* Cu₂GaInO₄ (P2/m): GGA-PBEsol density 6.349 g/cm³, mean nearest-neighbour distance 1.892 angstrom, length of lattice vector a 5.467 angstrom, cell length b 3.136 angstrom, lattice constant c 6.024 angstrom, lattice angle β of the conventional cell 108.0 deg
* CuPtTi (F-43m): GGA-PBEsol volume 16 Å³ per atom
* vanadium(III) nitride (VN) (P6₃mc): r²SCAN (remark: doubtful: it includes the strain energy of another functional's geometry) total energy with respect to the NaCl-type structure 183.8 meV atom⁻¹
* CdLa₄OS₆ (P6₃mc): r²SCAN calculated energy gap 2.7 eV
* KLuZr2O6 (Pmm2): r²SCAN calculated energy gap 4.2 eV
* InN₄Sc₂Y (I-4m2), +0.75% biaxial strain in the (001) plane: GGA-PBEsol strain component in the direction normal to (001) -0.484 %
* CaHgSb (P-62m): GGA-PBEsol volume 27 Å³ per atom
* HfTi3O8 (P2), +2.25% biaxial strain in the (001) plane, other dimensions held: GGA-PBEsol calculated minimum vertical band gap 2.520 eV
* KLiTa2O6 (R3): SevenNet-l3i5 (machine-learned potential) formation enthalpy -2.6 eV per atom
* diamond-cubic germanium: GFN1-xTB (tight binding) K0 70 GPa [experimental value: bulk modulus = 76 GPa (isotropic aggregate from single-crystal elastic data)]
* MoTe₄V (P-6m2), +1.5% biaxial strain in the (0001) plane: GGA-PBEsol density of states within about 0.2 eV of the Fermi energy 0.260 states/eV per atom, spin polarisation in the vicinity of the Fermi level -42.67 %, largest single-site spin moment (m_max) 1.023 μB
* Hf₂IrNbO₈ (Cmm2), -1.2% uniaxial strain along [100]: DFT-LDA length of lattice vector a 6.600 angstrom, cell length b 6.708 angstrom, lattice constant c 6.229 angstrom, density 9.274 g/cm³, mean nearest-neighbour distance 1.992 angstrom, shortest center-to-vertex distance in the Hf coordination polyhedron 2.026 angstrom
* Cs₂N₂OZn₃ (P6/mmm): DFT-LDA formation enthalpy -0.1 eV per atom
* 6H-carborundum (P6₃mc), +0.5% uniaxial strain along [11-20]: GGA-PBE average strain perpendicular to the loading direction -0.072 %
* zinc tin nitride (ZnSnN₂) (R3m): DFT-LDA formation enthalpy -0.2 eV per atom
* C₆GeSi₇ (Imm2), -0.8% uniaxial strain along [001]: DFT-LDA density of states within about 0.4 eV of the Fermi energy 0.069 states/eV per atom